When V2O5 (Cc) is calculated with r²SCAN, the isochoric specific heat at 298 K is 0.688 J/(g K).